Simulation summary

α-aluminum(III) oxide (R-3c, rhombohedral), Sb dopant on an Al site, neutral, defect concentration 1 × 10²⁰ cm⁻³ by r2SCAN + T-matrix and Boltzmann transport (remark: this method missed its lab check; may not be converged in the phonon mesh) => lattice thermal conductivity at 300 K (perpendicular to c) 26.5 W/(m K), lattice thermal conductivity at 300 K (along c) 27.2 W/(m K)